DFT results

PBEsol ΔSCF on r2SCAN+rVV10 geometries gives an N atom (in C7H12HfNO; bonded to 2 C and Hf) of the adsorbed product of the step O-Hf(C5H5)(NMe2)2* + H2O → O-Hf(C5H5)(NMe2)(OH)* + HNMe2 (earlier: HfCp(NMe2)3 binds at O-H and loses NMe2 as HNMe2) on hydroxylated α-cristobalite SiO₂(101) (single silanols, 4.9 OH/nm²) (coverage 0.61 per nm²) (remark: not checked against measurements; the product may have lower forms) a nitrogen 1s core-electron binding-energy shift relative to N bonded to 2 C and Hf in gaseous HfCp(NMe2)3, averaged over 3 such atoms of 0.58 eV.